First-principles data

* spinel copper thiochromite, relaxed from Fd-3m: PBE computed electronic band gap 0.00 eV; vs lab value: band gap 0 eV (spinel, metallic, no gap)
* AuAlO2 (R-3m): MACE-MPA-0 (machine-learned potential) frequency of the lowest Γ-point optical mode (negative values denote imaginary frequencies) -70.56 cm^-1
* Pb2HfZrO6 (P4/mmm): vdW-DF-cx computed electronic band gap 2.36 eV
* tetragonal ZrTiPd2Sn2 (P-4m2, No. 115), at p = 4 GPa: GW (G₀W₀@PBE) computed minimum vertical band gap 0.607 eV